Calculated properties

Crystal & Functional & Result \\
\hline
+1.6%-strained GaSb & VASP (mBJ) & radiative coefficient B 1.11 10⁻¹⁰ cm³/s; log10 of the direct hole Auger coefficient Cp -28.07 cm⁶/s; height of the lowest X or L valley 0.244 eV \\
AlIn3Sb4 at −1.3% strain & VASP (mBJ) & radiative coefficient B 0.806 10⁻¹⁰ cm³/s; log10 of the direct electron Auger coefficient Cn -29.73 cm⁶/s; log10 of the direct hole Auger coefficient Cp -28.95 cm⁶/s; height of the lowest X or L valley 0.252 eV \\
AlGaIn2Sb4 at −2% strain & VASP (HSE06, coarse mesh) & radiative coefficient B 1.93 10⁻¹⁰ cm³/s; log10 of the direct hole Auger coefficient Cp -29.90 cm⁶/s; height of the lowest X or L valley -0.0907 eV \\
−1.6%-strained GaIn3As4 & VASP (HSE06, coarse mesh) & radiative coefficient B 0.778 10⁻¹⁰ cm³/s; log10 of the direct hole Auger coefficient Cp -27.56 cm⁶/s; height of the lowest X or L valley 0.554 eV \\
+2%-strained GaInAs2 & VASP (HSE06, coarse mesh) & radiative coefficient B 0.411 10⁻¹⁰ cm³/s; log10 of the direct electron Auger coefficient Cn -28.02 cm⁶/s; height of the lowest X or L valley 0.652 eV \\
Ga3InAs4 at +1% strain & VASP (HSE06, coarse mesh) & radiative coefficient B 0.977 10⁻¹⁰ cm³/s; log10 of the direct electron Auger coefficient Cn -30.39 cm⁶/s; height of the lowest X or L valley 0.572 eV \\